We ran PBEsol on MgLa2Ni2 [P4/mbm] (-1% biaxial strain in the (001) plane) (remark: doubtful) and found that its electronic DOS in a window of about ±0.2 eV centered on the Fermi energy is 0.729 states/eV per atom and its strain energy per atom is 0.692 meV/atom.
We ran r2SCAN on trigonal PdPtPI [P3m1] (keeping the PdPtAsI lattice) and found that its electronic DOS in a window of about ±0.2 eV centered on the Fermi energy is 0.711 states/eV per atom.
We ran vdW-DF on Nb3W4Mo [Cmm2] (+1% biaxial strain in the (001) plane) and found that its electronic DOS in a window of about ±0.2 eV centered on the Fermi energy is 0.653 states/eV per atom, its strain energy per atom is 3.908 meV/atom and its mean in-plane stress σ$_∥$ (positive = tensile) is 3.519 GPa.
When cubic Co$_2$CuSn [F$\bar{4}$3m] (pressurized to 1.5 GPa) is calculated with optB86b-vdW, the electronic DOS in a window of about ±0.2 eV centered on the Fermi energy is 1.476 states/eV per atom, the average Fermi velocity is 2.161 10⁵ m/s, the spin polarization around the Fermi energy is -71.29 % and the largest local magnetic moment (spin contribution) is 1.357 μ_B.
When trigonal CrMnSb$_2$ [P$\bar{3}$m1] is calculated with r2SCAN+rVV10, the electronic DOS in a window of about ±0.2 eV centered on the Fermi energy is 0.410 states/eV per atom, the average Fermi velocity is 5.713 10⁵ m/s, the spin polarization around the Fermi energy is 24.91 % and the largest local magnetic moment (spin contribution) is 3.688 μ_B.
We ran PBE on Heusler LiAg2Sn [Fm-3m] and found that its electronic DOS in a window of about ±0.2 eV centered on the Fermi energy is 0.240 states/eV per atom and its average Fermi velocity is 11.60 10⁵ m/s.
When cubic zinc metatitanate [Pm$\bar{3}$m] (pressurized to 8 GPa) is calculated with PBE (remark: doubtful), the electronic DOS in a window of about ±0.2 eV centered on the Fermi energy is 0.069 states/eV per atom.
We ran LDA on KTi2CP [#99] (remark: doubtful) and found that its electronic DOS in a window of about ±0.2 eV centered on the Fermi energy is 0.321 states/eV per atom.
We ran WC on orthorhombic W$_2$MoN$_3$ [Amm2] (ε$_{biax}$ = +2% in the (001) plane, all other strains zero) and found that its electronic DOS in a window of about ±0.2 eV centered on the Fermi energy is 0.558 states/eV per atom.
We ran PBE on rhombohedral NbSiC$_2$ [R3m] and found that its electronic DOS in a window of about ±0.2 eV centered on the Fermi energy is 0.466 states/eV per atom and its average Fermi velocity is 3.316 10⁵ m/s.
We ran PBEsol on hexagonal Tl$_3$Ge [P6$_3$/mmc] (remark: doubtful) and found that its electronic DOS in a window of about ±0.2 eV centered on the Fermi energy is 0.564 states/eV per atom.
We ran PBE on monoclinic Hf$_2$W$_2$NbN$_5$ [Cm] (keeping the Hf$_2$Ti$_2$NbN$_5$ lattice) and found that its electronic DOS in a window of about ±0.2 eV centered on the Fermi energy is 0.297 states/eV per atom.